Computed values

Cr4GeC2As (#187) by DFT-PBEsol (remark: doubtful: the cells may be in different spin or electronic states, so their differences needn't come from the stated change) -> largest on-site spin moment 0.448 μ_B
VNbO4 (P21/m), +4.5% shear strain between [001] and [100] by SCAN -> largest on-site spin moment 1.621 μ_B